{"compound": "MgHgZn2S4", "space_group": "P3m1", "method": "PBE+D3", "remark": "doubtful: it includes the strain energy of another functional's geometry", "formation energy per atom [eV atom⁻¹]": -0.83}
{"compound": "VMnC", "space_group": "I-4m2, #119", "method": "PBEsol", "formation energy per atom [eV atom⁻¹]": -0.19}
{"compound": "CoCu", "space_group": "P-6m2, #187", "method": "r²SCAN", "remark": "doubtful: it includes the strain energy of another functional's geometry", "formation energy per atom [eV atom⁻¹]": 0.11}
{"compound": "SnSTe", "space_group": "R3m", "method": "SCAN", "remark": "doubtful: it includes the strain energy of another functional's geometry", "formation energy per atom [eV atom⁻¹]": 0.02}
{"compound": "In4AlPAs4", "space_group": "Cm, #8", "method": "r²SCAN", "formation energy per atom [eV atom⁻¹]": -0.43}
{"compound": "TaRu3N4", "space_group": "P-3m1, #164", "method": "RPBE", "remark": "doubtful: it includes the strain energy of another functional's geometry", "formation energy per atom [eV atom⁻¹]": 0.50}
{"compound": "TiMoS2Se2", "system": "sheet", "method": "PET-OMat-S (machine-learned potential)", "formation energy per atom [eV atom⁻¹]": -0.85}
{"compound": "Sc2In2GaN5", "space_group": "R3m, #160", "method": "PBE", "remark": "doubtful: it includes the strain energy of another functional's geometry", "formation energy per atom [eV atom⁻¹]": -0.60}
{"compound": "Sr2HfRuO6", "space_group": "P4/mmm, #123", "method": "r²SCAN", "remark": "doubtful: it includes the strain energy of another functional's geometry", "formation energy per atom [eV atom⁻¹]": -2.89}
{"compound": "Zr3Mo3C2N4", "space_group": "P3m1, #156", "method": "optB86b-vdW", "formation energy per atom [eV atom⁻¹]": -0.79}
{"compound": "La2Ti2O5S", "space_group": "P4/mmm, #123", "method": "PBEsol", "formation energy per atom [eV atom⁻¹]": -3.01}
{"compound": "CuPt-ordered In2AsSb", "space_group": "R3m, #160", "method": "PET-MAD-S 1.6 (machine-learned potential)", "formation energy per atom [eV atom⁻¹]": -0.28}